According to r²SCAN+rVV10, C16H14O7 (P-1, No. 2) has a calculated energy gap of 1.95 eV.

At the r2SCAN level, protactinium (I4/mmm, No. 139) shows a real part of the dielectric constant at a wavelength of 633 nm of -24 and an optical dielectric constant (imaginary part, 633 nm) of 29.